| formula | system | functional | remark | energy referenced to the AbC AcB stacking order [meV per unit cell] | interlayer distance between facing atomic planes [angstrom] |
|---|---|---|---|---|---|
| antiparallel (AP) bilayer HfS2 at 50% of the sliding displacement from AbC/AcB to AbC/BaC | stacking sequence read from the bottom up, capital letters denote anions | rev-vdW-DF2 | not checked against measurements; sensitive to the choice of valence shells | 11.74 | 3.101 |
| antiparallel-stacked bilayer PtSe2 (AbC CbA) | anion sites in capitals, lowest plane first, at a biaxial strain of +2% | r²SCAN+rVV10 | not checked against measurements | 125.46 | 3.840 |